Relaxed structures from a DFT study of these cases:
- HfCl4 adsorbed on a full inhibitor layer of pinacolborane (bound by HBpin → BC6H12O2* + ½ H2; 2.7 per nm²) on bare W(110)
- the reaction HfCl4 → HfCl3* + Cl* at a full inhibitor layer of pinacolborane (bound by HBpin → BC6H12O2* + ½ H2; 2.7 per nm²) on bare W(110)
- the reaction [C6H12BO2]* + HfCl4 → Cl* + [C6H12BO2]HfCl3* at a full inhibitor layer of pinacolborane (bound by HBpin → BC6H12O2* + ½ H2; 2.7 per nm²) on bare W(110)
- HfCl4 adsorbed on a full inhibitor layer of pinacolborane (bound by HBpin → BC6H12O2* + ½ H2; 2.7 per nm²), less one molecule per cell, on bare W(110)
- the reaction HfCl4 → HfCl3* + Cl* at a full inhibitor layer of pinacolborane (bound by HBpin → BC6H12O2* + ½ H2; 2.7 per nm²), less one molecule per cell, on bare W(110)

They can include metastable forms and reference structures, such as a clean host or a free molecule. Learned potentials proposed many of the starting structures, and made any amorphous part.

A slab (B4C24H48O8W84), relaxed in r2SCAN+rVV10 with the first 42 atoms held:
168
Lattice="12.9382 0 0 -5.9863 11.47 0 0 0 27.5" pbc="T T F"
W 3.862 0.273 6
W 11.586 0.819 6
W 6.373 1.365 6
W 1.159 1.912 6
W 8.883 2.458 6
W 3.669 3.004 6
W -1.545 3.55 6
W 6.179 4.096 6
W 0.965 4.643 6
W 8.69 5.189 6
W 3.476 5.735 6
W -1.738 6.281 6
W 5.986 6.827 6
W 0.772 7.374 6
W 8.497 7.92 6
W 3.283 8.466 6
W -1.931 9.012 6
W 5.793 9.558 6
W 0.579 10.104 6
W -4.635 10.651 6
W 3.09 11.197 6
W 0 0 8.235
W 7.724 0.546 8.235
W 2.51 1.092 8.235
W 10.235 1.639 8.235
W 5.021 2.185 8.235
W -0.193 2.731 8.235
W 7.531 3.277 8.235
W 2.317 3.823 8.235
W 10.042 4.37 8.235
W 4.828 4.916 8.235
W -0.386 5.462 8.235
W 7.338 6.008 8.235
W 2.124 6.554 8.235
W -3.09 7.101 8.235
W 4.635 7.647 8.235
W -0.579 8.193 8.235
W 7.145 8.739 8.235
W 1.931 9.285 8.235
W -3.283 9.832 8.235
W 4.441 10.378 8.235
W -0.772 10.924 8.235
W 6.387 1.34 10.433
W 0.776 7.364 10.444
W 3.279 8.466 10.447
W 3.092 11.206 10.448
W 3.864 0.276 10.478
W 11.587 0.822 10.475
W 1.16 1.908 10.489
W 8.889 2.482 10.475
W 3.665 3.004 10.491
W -1.545 3.551 10.462
W 6.182 4.088 10.495
W 0.96 4.636 10.467
W 8.696 5.21 10.508
W 3.489 5.724 10.482
W -1.739 6.278 10.484
W 5.988 6.814 10.487
W 8.488 7.92 10.469
W -1.932 9.004 10.484
W 5.798 9.559 10.477
W 0.568 10.098 10.469
W -4.647 10.662 10.479
W 7.707 0.543 12.589
W 10.232 1.65 12.618
W -0.178 2.712 12.626
W 7.528 3.275 12.639
W -0.365 5.467 12.6
W 2.122 6.597 12.571
W 7.111 8.725 12.647
W 1.954 9.279 12.584
W -3.346 9.881 12.612
W 4.373 10.416 12.6
W -0.006 0.022 12.702
W 2.506 1.085 12.685
W 5.036 2.129 12.654
W 2.292 3.8 12.679
W 10.075 4.349 12.704
W 4.834 4.96 12.701
W 7.339 6.009 12.695
W 4.623 7.678 12.676
W -0.572 8.145 12.653
W -0.757 10.919 12.688
W -3.1 7.206 12.797
B 4.153 2.893 14.536
O 3.542 4.233 14.531
B -2.188 8.522 14.529
B 5.19 8.958 14.465
O -1.002 9.5 14.456
B 9.19 5.902 14.56
O 6.216 9.983 14.649
O 10.232 4.943 14.858
H 8.098 3.064 14.981
H 1.424 8.654 15.259
H 1.148 11.066 15.44
H 2.226 6.44 15.462
H 10.057 2.359 15.567
H 1.237 4.976 15.619
O 8.223 5.785 15.558
H 4.593 6.411 15.578
H 5.54 0.332 15.68
O 4.607 8.712 15.7
H 4.061 11.345 15.708
H 1.498 2.639 15.785
H -4.578 9.121 15.773
C -0.399 9.629 15.845
H -2.736 11.092 15.825
H 0.944 0.144 15.919
O 4.162 2.472 15.858
H 6.671 3.64 15.863
H 0.186 7.549 15.87
O -2.42 8.417 15.896
C 7.732 3.426 15.956
C 3.362 4.705 15.95
C 2.095 5.512 16.028
C 0.629 8.538 16.004
C 0.215 10.999 16.007
H 12.229 0.72 16.1
H -1.32 2.988 16.095
C 6.468 10.048 16.131
C 10.051 4.432 16.221
H 5.495 5.019 16.168
H 7.094 7.977 16.182
C 10.545 3.007 16.297
C 4.561 5.566 16.265
C 8.519 4.641 16.42
C 7.49 8.97 16.405
C 6.954 11.437 16.438
H 7.853 2.592 16.652
C 3.347 3.337 16.69
H -1.003 5.289 16.749
C -1.68 9.393 16.675
C 5.07 9.678 16.674
C 4.087 10.84 16.678
C 1.958 2.721 16.775
C -2.505 10.665 16.806
H 3.088 10.449 16.876
H -2.375 6.373 17.008
H 1.092 8.6 16.992
C -2.038 5.341 17.094
H 1.894 5.784 17.069
H 0.448 11.153 17.066
H 2.056 1.717 17.188
H 10.372 2.605 17.3
H 4.481 5.964 17.28
H -3.436 10.441 17.321
H 1.301 3.302 17.427
H 7.813 8.99 17.449
H -1.965 11.419 17.38
H 0.165 0.085 17.514
H 10.324 0.097 17.454
C 8.118 5.031 17.831
H 7.035 5.151 17.88
H 5.033 3.675 18.007
H -0.894 7.847 17.984
H 5.685 8.09 18.014
C -1.416 8.8 18.047
C 5.098 9.006 18.035
C 3.984 3.39 18.067
H -2.074 5.027 18.139
H 8.579 5.974 18.123
H 4.077 8.757 18.331
H 3.921 2.402 18.528
H 8.408 4.255 18.543
H -2.368 8.639 18.556
H -0.82 9.49 18.65
H 3.459 4.1 18.71
H 5.517 9.679 18.788

A slab (B4C24Cl4H48HfO8W84), relaxed in r2SCAN+rVV10 with the first 42 atoms held:
173
Lattice="12.9382 0 0 -5.9863 11.47 0 0 0 30" pbc="T T F"
W 3.862 0.273 6
W 11.586 0.819 6
W 6.373 1.365 6
W 1.159 1.912 6
W 8.883 2.458 6
W 3.669 3.004 6
W -1.545 3.55 6
W 6.179 4.096 6
W 0.965 4.643 6
W 8.69 5.189 6
W 3.476 5.735 6
W -1.738 6.281 6
W 5.986 6.827 6
W 0.772 7.374 6
W 8.497 7.92 6
W 3.283 8.466 6
W -1.931 9.012 6
W 5.793 9.558 6
W 0.579 10.104 6
W -4.635 10.651 6
W 3.09 11.197 6
W 0 0 8.235
W 7.724 0.546 8.235
W 2.51 1.092 8.235
W 10.235 1.639 8.235
W 5.021 2.185 8.235
W -0.193 2.731 8.235
W 7.531 3.277 8.235
W 2.317 3.823 8.235
W 10.042 4.37 8.235
W 4.828 4.916 8.235
W -0.386 5.462 8.235
W 7.338 6.008 8.235
W 2.124 6.554 8.235
W -3.09 7.101 8.235
W 4.635 7.647 8.235
W -0.579 8.193 8.235
W 7.145 8.739 8.235
W 1.931 9.285 8.235
W -3.283 9.832 8.235
W 4.441 10.378 8.235
W -0.772 10.924 8.235
W 6.387 1.356 10.443
W 3.876 0.281 10.477
W 11.58 0.808 10.484
W 1.154 1.915 10.483
W 8.884 2.47 10.477
W 3.665 3.008 10.478
W -1.565 3.541 10.474
W 6.18 4.093 10.489
W 0.949 4.644 10.46
W 8.702 5.205 10.488
W 3.474 5.729 10.469
W -1.729 6.283 10.481
W 5.978 6.815 10.466
W 0.779 7.38 10.46
W 8.496 7.925 10.458
W 3.289 8.475 10.474
W -1.917 9.004 10.476
W 5.813 9.556 10.466
W 0.581 10.102 10.479
W -4.616 10.657 10.473
W 3.086 11.205 10.459
W 7.707 0.524 12.63
W 7.52 3.31 12.583
W -0.37 5.461 12.579
W 2.137 6.581 12.607
W 7.113 8.653 12.582
W 1.94 9.283 12.621
W -0.799 10.971 12.606
W 2.572 1.143 12.665
W 10.198 1.655 12.665
W 4.974 2.237 12.72
W -0.212 2.737 12.666
W 2.29 3.891 12.653
W 10.069 4.37 12.745
W 4.877 4.938 12.653
W 7.354 6.009 12.688
W -3.069 7.128 12.712
W 4.624 7.64 12.67
W -0.563 8.203 12.729
W -3.285 9.881 12.65
W 4.442 10.312 12.735
W 6.963 11.43 12.7
Cl -4.989 9.869 14.497
Cl 0.852 1.465 14.619
B 3.973 3.037 14.645
B 9.207 6.011 14.562
O 2.653 3.639 14.739
B -2.327 8.116 14.671
Cl 8.921 1.133 14.897
O -0.921 8.346 14.887
B 4.302 9.572 14.908
Hf 11.411 0.509 15.02
O 10.07 4.952 14.994
H 2.102 6.185 15.028
H -0.484 11.063 15.075
H 7.71 3.511 15.27
H 1.048 10.201 15.364
H -2.589 11.132 15.449
H 3.814 5.959 15.458
O 8.199 6.175 15.51
H 0.394 4.666 15.66
H 5.462 7.429 15.684
C 2.791 5.786 15.793
O -2.961 8.524 15.84
O 3.388 8.965 15.807
O 5.413 10.001 15.792
C 0.062 10.417 15.777
O 4.449 3.004 15.949
C 2.466 4.333 16.015
H 6.399 4.433 15.986
C -0.669 9.138 16.108
C 7.386 4.023 16.181
H 7.002 7.958 16.334
H 11.142 3.143 16.431
C 1.021 4.225 16.443
C 9.816 4.759 16.435
H 1.162 8.129 16.435
C 8.333 5.144 16.543
C -2.607 10.805 16.491
H 9.452 2.629 16.59
H 0.687 3.208 16.625
C 5.948 7.836 16.572
H 2.59 6.356 16.691
C -2.123 9.374 16.659
H 0.195 11.012 16.685
H -1.18 5.51 16.816
H -2.442 6.752 16.849
C 10.177 3.38 16.871
C 3.493 3.549 16.901
H -3.632 10.881 16.86
H 2.307 1.732 17.001
H 7.301 3.278 16.975
C 0.226 8.276 16.971
C 5.366 9.162 17.008
H 4 0.016 17.069
C -2.196 5.736 17.128
H -0.218 7.307 17.185
C 3.847 9.135 17.196
H 3.67 11.32 17.225
Cl 12.219 1.113 17.312
H 4.794 5.218 17.349
H 0.88 4.8 17.362
H 5.873 7.117 17.381
H 2.191 10.431 17.585
C 2.852 2.403 17.661
C 3.27 10.442 17.73
C 4.254 4.43 17.871
C 8.012 5.692 17.925
H 3.864 7.065 17.869
H 0.436 8.783 17.915
H 7.179 9.921 17.869
H 10.315 3.343 17.953
H 6.94 5.702 18.105
H 8.408 6.699 18.06
C 3.449 8.023 18.148
C -2.303 9.006 18.127
H 3.634 1.837 18.168
H -2.256 5.633 18.212
H 2.37 7.936 18.247
C 6.167 9.668 18.187
H 2.155 2.776 18.414
H 4.979 3.824 18.417
H -1.946 8.012 18.379
H -3.365 9.068 18.372
H 3.571 4.882 18.593
H 8.458 5.036 18.677
H 5.739 10.534 18.679
H -1.774 9.729 18.753
H 3.475 10.553 18.795
H 6.239 8.845 18.902
H 3.846 8.281 19.133

A slab (B4C24Cl4H48HfO8W84), relaxed in r2SCAN+rVV10 with the first 42 atoms held:
173
Lattice="12.9382 0 0 -5.9863 11.47 0 0 0 30" pbc="T T F"
W 3.862 0.273 6
W 11.586 0.819 6
W 6.373 1.365 6
W 1.159 1.912 6
W 8.883 2.458 6
W 3.669 3.004 6
W -1.545 3.55 6
W 6.179 4.096 6
W 0.965 4.643 6
W 8.69 5.189 6
W 3.476 5.735 6
W -1.738 6.281 6
W 5.986 6.827 6
W 0.772 7.374 6
W 8.497 7.92 6
W 3.283 8.466 6
W -1.931 9.012 6
W 5.793 9.558 6
W 0.579 10.104 6
W -4.635 10.651 6
W 3.09 11.197 6
W 0 0 8.235
W 7.724 0.546 8.235
W 2.51 1.092 8.235
W 10.235 1.639 8.235
W 5.021 2.185 8.235
W -0.193 2.731 8.235
W 7.531 3.277 8.235
W 2.317 3.823 8.235
W 10.042 4.37 8.235
W 4.828 4.916 8.235
W -0.386 5.462 8.235
W 7.338 6.008 8.235
W 2.124 6.554 8.235
W -3.09 7.101 8.235
W 4.635 7.647 8.235
W -0.579 8.193 8.235
W 7.145 8.739 8.235
W 1.931 9.285 8.235
W -3.283 9.832 8.235
W 4.441 10.378 8.235
W -0.772 10.924 8.235
W 0.784 7.372 10.448
W 3.882 0.278 10.492
W 11.588 0.808 10.474
W 6.378 1.345 10.458
W 1.158 1.92 10.475
W 8.878 2.474 10.47
W 3.661 3.002 10.482
W -1.564 3.55 10.477
W 6.171 4.083 10.492
W 0.95 4.64 10.459
W 8.701 5.203 10.484
W 3.474 5.725 10.467
W -1.738 6.275 10.478
W 5.979 6.817 10.461
W 8.498 7.928 10.459
W 3.296 8.48 10.472
W -1.913 9.007 10.479
W 5.811 9.555 10.464
W 0.583 10.11 10.489
W -4.618 10.658 10.468
W 3.084 11.21 10.461
W 10.191 1.678 12.618
W 7.497 3.299 12.572
W -0.392 5.459 12.606
W 7.328 6.027 12.643
W 2.127 6.581 12.58
W -0.561 8.16 12.646
W 7.1 8.653 12.603
W 1.966 9.296 12.618
W -3.345 9.866 12.636
W 7.687 0.511 12.653
W 2.548 1.153 12.651
W -0.207 2.747 12.666
W 2.302 3.893 12.67
W 4.863 4.93 12.653
W -3.051 7.11 12.729
W 4.616 7.653 12.661
W 4.438 10.354 12.744
W -0.769 10.936 12.7
W 6.957 11.436 12.68
W 4.968 2.199 12.751
W 10.063 4.419 12.76
B -2.215 8.445 14.478
O -1.044 9.42 14.457
Cl 0.887 1.452 14.61
B 9.046 5.909 14.555
Cl -4.978 9.829 14.555
B 4.048 2.988 14.722
Cl 8.919 1.428 14.825
O 2.768 3.684 14.765
Hf 11.403 0.727 14.958
O 9.482 4.635 15.039
B 4.223 9.9 14.966
H 2.675 6.358 15.236
H 1.25 8.337 15.359
H 4.269 5.66 15.55
O 8.313 6.541 15.535
H 0.67 5.111 15.613
H 5.589 0.144 15.691
H 1.173 10.783 15.659
H -2.679 11.092 15.743
H 6.835 4.321 15.766
H -0.148 7.338 15.803
O -2.552 8.345 15.818
O 5.376 10.231 15.84
C 3.246 5.727 15.926
C -0.504 9.461 15.875
O 3.211 9.557 15.882
O 4.465 2.903 16.049
H 4.92 7.689 16.007
C 0.393 8.259 16.028
C 2.613 4.367 16.057
C 0.179 10.781 16.101
H 0.642 3.546 16.441
C 1.152 4.503 16.385
C 9.414 4.694 16.522
H 6.129 5.737 16.523
H -1.975 6.191 16.528
H 6.577 8.033 16.477
H -1.417 4.505 16.604
C 6.901 4.982 16.633
C -1.829 9.297 16.634
H 2.211 1.63 16.718
C 8.24 5.681 16.704
C -2.612 10.592 16.713
H 8.19 2.921 16.827
C 5.541 8.085 16.809
H 3.256 6.215 16.895
C 3.44 3.411 16.961
C -2.167 5.209 16.958
H 0.773 8.205 17.045
H 9.927 2.691 17.118
C 5.176 9.52 17.116
H -3.621 10.388 17.074
Cl 12.025 1.739 17.156
C 9.099 3.382 17.198
H 0.276 10.939 17.179
H 9.848 0.427 17.313
H 1.034 5.015 17.345
C 3.66 9.715 17.269
H -2.126 11.27 17.411
C 2.637 2.244 17.505
H 6.706 4.4 17.531
H 2.241 11.286 17.633
H 5.413 7.464 17.697
H 2.96 7.71 17.73
C 3.3 11.099 17.79
H 4.69 4.962 17.863
H -3.704 7.186 17.865
H 7.099 9.982 17.924
H -2.094 5.264 18.047
C 8.393 6.508 17.966
H -1.278 7.712 18.022
C -1.629 8.741 18.035
H 3.295 1.623 18.111
H 1.822 2.594 18.14
C 4.085 4.109 18.146
H 7.498 7.089 18.169
C 3.018 8.691 18.187
C 6.051 10.063 18.219
H 8.965 3.596 18.264
H 2.012 9.006 18.466
H 5.842 11.098 18.462
H -2.565 8.788 18.593
H -0.899 9.354 18.57
H 4.717 3.399 18.681
H 3.303 4.446 18.831
H 8.567 5.851 18.822
H 3.506 11.155 18.861
H 3.602 8.616 19.108
H 5.91 9.446 19.111

A slab (B4C24H48O8W84), relaxed in r2SCAN+rVV10 with the first 42 atoms held:
168
Lattice="12.9382 0 0 -5.9863 11.47 0 0 0 27.5" pbc="T T F"
W 3.862 0.273 6
W 11.586 0.819 6
W 6.373 1.365 6
W 1.159 1.912 6
W 8.883 2.458 6
W 3.669 3.004 6
W -1.545 3.55 6
W 6.179 4.096 6
W 0.965 4.643 6
W 8.69 5.189 6
W 3.476 5.735 6
W -1.738 6.281 6
W 5.986 6.827 6
W 0.772 7.374 6
W 8.497 7.92 6
W 3.283 8.466 6
W -1.931 9.012 6
W 5.793 9.558 6
W 0.579 10.104 6
W -4.635 10.651 6
W 3.09 11.197 6
W 0 0 8.235
W 7.724 0.546 8.235
W 2.51 1.092 8.235
W 10.235 1.639 8.235
W 5.021 2.185 8.235
W -0.193 2.731 8.235
W 7.531 3.277 8.235
W 2.317 3.823 8.235
W 10.042 4.37 8.235
W 4.828 4.916 8.235
W -0.386 5.462 8.235
W 7.338 6.008 8.235
W 2.124 6.554 8.235
W -3.09 7.101 8.235
W 4.635 7.647 8.235
W -0.579 8.193 8.235
W 7.145 8.739 8.235
W 1.931 9.285 8.235
W -3.283 9.832 8.235
W 4.441 10.378 8.235
W -0.772 10.924 8.235
W 6.392 1.337 10.437
W 0.773 7.367 10.444
W 3.28 8.475 10.45
W 3.869 0.278 10.476
W 11.579 0.818 10.479
W 1.167 1.923 10.474
W 8.893 2.478 10.479
W 3.667 3.005 10.485
W -1.544 3.553 10.463
W 6.186 4.084 10.491
W 0.958 4.639 10.464
W 8.698 5.207 10.507
W 3.484 5.721 10.475
W -1.741 6.281 10.484
W 5.996 6.811 10.479
W 8.479 7.926 10.472
W -1.933 9.007 10.485
W 5.788 9.557 10.493
W 0.568 10.1 10.472
W -4.647 10.657 10.466
W 3.099 11.2 10.462
W 0.012 0.038 12.626
W 7.71 0.54 12.599
W 10.238 1.64 12.625
W -0.173 2.736 12.621
W 7.539 3.26 12.64
W -0.368 5.478 12.602
W 2.115 6.595 12.577
W 4.616 7.627 12.631
W 1.951 9.281 12.566
W -3.365 9.894 12.607
W 2.527 1.111 12.668
W 5.047 2.139 12.656
W 2.293 3.806 12.676
W 10.079 4.356 12.712
W 4.833 4.945 12.704
W 7.341 5.994 12.674
W -0.594 8.153 12.662
W 7.11 8.749 12.698
W 4.42 10.412 12.698
W -0.762 10.923 12.695
W -3.113 7.209 12.778
B 4.124 2.876 14.522
O 3.502 4.215 14.535
B 9.141 5.94 14.541
B -2.27 8.601 14.518
B 5.243 8.763 14.456
O -1.011 9.48 14.473
O 10.18 4.987 14.862
H 8.086 3.098 14.974
H 6.726 11.397 15.022
O 4.373 9.64 15.139
O 6.455 8.659 15.155
H 1.304 8.445 15.321
H -4.714 10.536 15.437
O 8.159 5.838 15.524
H 2.126 6.37 15.473
H 1.242 10.848 15.487
H 10.009 2.45 15.593
H 1.166 4.892 15.63
H 4.488 6.396 15.618
H 5.705 0.258 15.715
H 1.467 2.569 15.737
O 4.135 2.442 15.841
H 6.624 3.688 15.784
C 7.254 10.845 15.817
H 10.984 0.581 15.95
C 7.68 3.478 15.926
H -0.035 7.436 15.883
O -2.579 8.558 15.876
C -0.437 9.561 15.87
H -2.613 11.261 15.853
C 3.298 4.657 15.954
C 2.016 5.44 16.039
C 0.486 8.382 16.047
C 0.302 10.867 16.046
H -1.384 3.056 16.186
C 9.982 4.508 16.233
H 5.427 5.013 16.152
C 10.473 3.09 16.344
C 4.482 5.533 16.289
C 6.465 9.633 16.254
C 8.446 4.704 16.4
C 4.947 9.961 16.447
H 0.439 0.078 16.642
H 7.772 2.655 16.641
C 1.915 2.638 16.733
C 3.297 3.277 16.676
C -1.75 9.443 16.678
H 9.553 0.074 16.844
H -1.092 5.391 16.781
C -2.452 10.783 16.822
C 4.647 11.408 16.752
H -2.481 6.47 16.978
H 0.919 8.389 17.049
H 2.025 1.626 17.125
C -2.135 5.445 17.1
H 1.814 5.704 17.082
H 8.161 8.682 17.122
H 0.538 10.993 17.109
H 4.416 8.007 17.218
H 10.252 2.691 17.337
H 4.415 5.875 17.324
H -3.416 10.627 17.306
H 1.242 3.194 17.39
C 7.143 8.94 17.421
C 4.241 9.056 17.444
H 3.168 9.246 17.386
H -1.862 11.464 17.437
H 11.104 0.244 17.69
H 6.627 8.016 17.681
C 8.019 5.092 17.803
H 6.933 5.194 17.84
H 4.964 3.618 18.015
H -1.108 7.833 17.997
C 3.916 3.322 18.061
H 8.461 6.042 18.1
C -1.56 8.82 18.051
H -2.193 5.16 18.153
H 7.176 9.592 18.298
H 3.859 2.33 18.511
H 8.313 4.321 18.52
H -2.532 8.729 18.541
H 4.578 9.26 18.463
H 3.377 4.02 18.706
H -0.928 9.463 18.668

A slab (B4C24Cl4H48HfO8W84), relaxed in r2SCAN+rVV10 with the first 42 atoms held:
173
Lattice="12.9382 0 0 -5.9863 11.47 0 0 0 30" pbc="T T F"
W 3.862 0.273 6
W 11.586 0.819 6
W 6.373 1.365 6
W 1.159 1.912 6
W 8.883 2.458 6
W 3.669 3.004 6
W -1.545 3.55 6
W 6.179 4.096 6
W 0.965 4.643 6
W 8.69 5.189 6
W 3.476 5.735 6
W -1.738 6.281 6
W 5.986 6.827 6
W 0.772 7.374 6
W 8.497 7.92 6
W 3.283 8.466 6
W -1.931 9.012 6
W 5.793 9.558 6
W 0.579 10.104 6
W -4.635 10.651 6
W 3.09 11.197 6
W 0 0 8.235
W 7.724 0.546 8.235
W 2.51 1.092 8.235
W 10.235 1.639 8.235
W 5.021 2.185 8.235
W -0.193 2.731 8.235
W 7.531 3.277 8.235
W 2.317 3.823 8.235
W 10.042 4.37 8.235
W 4.828 4.916 8.235
W -0.386 5.462 8.235
W 7.338 6.008 8.235
W 2.124 6.554 8.235
W -3.09 7.101 8.235
W 4.635 7.647 8.235
W -0.579 8.193 8.235
W 7.145 8.739 8.235
W 1.931 9.285 8.235
W -3.283 9.832 8.235
W 4.441 10.378 8.235
W -0.772 10.924 8.235
W 6.199 4.099 10.422
W 3.854 0.268 10.473
W 11.578 0.803 10.468
W 6.38 1.359 10.452
W 1.157 1.92 10.466
W 8.9 2.461 10.46
W 3.666 3.015 10.474
W -1.54 3.556 10.459
W 0.967 4.662 10.468
W 8.704 5.196 10.502
W 3.448 5.751 10.453
W -1.734 6.278 10.502
W 5.993 6.818 10.474
W 0.772 7.398 10.497
W 8.496 7.917 10.491
W 3.287 8.473 10.491
W -1.94 8.999 10.506
W 5.796 9.549 10.463
W 0.565 10.1 10.472
W -4.636 10.651 10.459
W 3.082 11.174 10.471
W 10.259 1.654 12.546
W 0.007 0.006 12.593
W 7.695 0.549 12.625
W 2.456 1.039 12.633
W 4.981 2.258 12.62
W -0.197 2.724 12.611
W 7.54 3.302 12.588
W 4.813 4.979 12.629
W -0.355 5.45 12.6
W 4.66 7.672 12.608
W 7.142 8.732 12.602
W -0.775 10.952 12.618
W 2.326 3.832 12.655
W 2.158 6.555 12.703
W -0.547 8.221 12.732
W 1.974 9.332 12.734
W -3.311 9.847 12.698
W 4.465 10.379 12.74
W 10.071 4.363 12.763
W 7.318 6.007 12.771
W -3.018 7.034 12.787
Cl 3.239 2.294 14.549
B -2.358 8.374 14.512
B 3.841 5.47 14.553
H -1.378 11.256 14.647
Cl 7.784 1.972 14.705
B 2.957 9.956 14.739
B -2.976 5.831 14.8
O 4.164 10.757 14.879
Hf 6.059 3.968 14.998
O 9.702 4.423 15.006
O 2.938 6.459 15.053
O -3.349 9.238 15.051
H 0.294 10.686 15.141
O -1.159 8.545 15.238
H 11.513 2.548 15.323
H -0.702 4.132 15.321
H 1.539 4.183 15.285
Cl 7.1 6.165 15.342
H 6.406 9.349 15.309
H 0.495 5.607 15.367
C -0.714 10.92 15.481
H 2.593 0.26 15.554
O 4.193 4.688 15.738
H 5 8.331 15.651
H 12.404 0.287 15.854
C -1.265 3.442 15.934
C 1.232 5.014 15.918
O -2.625 6.34 16.038
C 5.6 9.163 16.026
O 2.63 9.533 16.021
C -1.315 9.7 16.144
H 5.324 0.31 16.151
C 4.777 10.427 16.183
C 10.325 4.009 16.292
C 2.349 5.926 16.3
C -2.856 9.802 16.322
H 9.617 2.026 16.423
C -3.4 11.197 16.497
C 11.657 0.084 16.629
H 8.402 0.573 16.598
H 0.967 7.498 16.601
H 11.11 0.995 16.829
H -0.693 3.154 16.817
H 0.772 4.615 16.812
H -4.433 11.147 16.843
C 9.546 2.939 16.991
C 3.511 5.146 16.954
H 6.058 8.878 16.975
C 3.486 10.202 17.008
C -2.651 5.341 17.085
C 1.788 7.03 17.14
H 3.171 0.287 17.231
Cl 6.031 2.819 17.223
H 2.576 3.195 17.184
H 8.498 3.164 17.155
H 4.849 6.825 17.151
H 0.499 9.445 17.243
H -4.466 8.798 17.294
H 8.117 5.222 17.414
H -0.579 5.825 17.403
H 2.525 7.781 17.353
H -2.927 7.948 17.417
C -3.391 8.923 17.436
C -0.572 9.432 17.436
C 2.716 11.435 17.443
H 6.198 11.258 17.539
C 4.489 5.988 17.744
C 3.025 3.976 17.795
C 9.027 5.482 17.942
H -0.845 8.471 17.868
H 1.803 11.103 17.937
H 10.014 2.772 17.967
H 5.341 5.369 18.027
C -1.452 5.571 17.989
H 1.407 6.617 18.079
H 4.252 8.452 18.094
H 9.264 0.569 18.154
H -0.802 10.224 18.154
H 8.939 6.51 18.289
C 3.765 9.401 18.269
H 3.849 3.544 18.356
H -3.218 9.399 18.404
H 2.275 4.342 18.501
H -1.244 4.684 18.593
H -1.657 6.395 18.675
H 4.014 6.357 18.654
H 9.108 4.839 18.821
H 2.848 9.236 18.836
H 4.428 10.007 18.894
